Q: What does DFT-r2SCAN give for ScCo2B2 in I4/mmm, No. 139?
A: The worst-axis ρ0λ is 12.3 ×10⁻¹⁶ Ω m².

Q: What does DFT-r2SCAN give for MnFePd4 in Cmmm, No. 65?
A: The worst-axis ρ0λ is 54.9 ×10⁻¹⁶ Ω m².

Q: What does DFT-r2SCAN give for VIrSi in P-6m2, No. 187?
A: The worst-axis ρ0λ is 16.9 ×10⁻¹⁶ Ω m².

Task: estimate the DFT-r2SCAN result for Pd8ZnSb2 in Immm, No. 71.
Answer: worst-axis ρ0λ 20.6 ×10⁻¹⁶ Ω m²

Task: estimate the DFT-r2SCAN result for Ta2V3B6 in Cmmm, No. 65.
Answer: worst-axis ρ0λ 16.2 ×10⁻¹⁶ Ω m²

Task: estimate the DFT-r2SCAN result for Zr4AgZn in P4/mmm, No. 123.
Answer: worst-axis ρ0λ 21.7 ×10⁻¹⁶ Ω m²

Q: What does DFT-r2SCAN give for PtAuIn2 in P-3m1, No. 164?
A: The worst-axis ρ0λ is 18.3 ×10⁻¹⁶ Ω m².

Task: estimate the DFT-r2SCAN result for Ti3IrPd2 in P4/mmm, No. 123.
Answer: worst-axis ρ0λ 12.4 ×10⁻¹⁶ Ω m²

Q: What does r2SCAN+U give for MnAl2AsO8 in Cmmm, No. 65?
A: The worst-axis ρ0λ is 73.8 ×10⁻¹⁶ Ω m² and the transport spin polarization is 18 %.

Task: estimate the DFT-r2SCAN result for MgZrCu in P-62m, No. 189.
Answer: worst-axis ρ0λ 28.6 ×10⁻¹⁶ Ω m² and transport spin polarization -31 %

Task: estimate the DFT-r2SCAN result for Zr9Mo4Ir in P63/mmc, No. 194.
Answer: worst-axis ρ0λ 24.7 ×10⁻¹⁶ Ω m²

Task: estimate the DFT-r2SCAN result for FePd6Au in P4/mmm.
Answer: worst-axis ρ0λ 10.8 ×10⁻¹⁶ Ω m² and transport spin polarization 35 %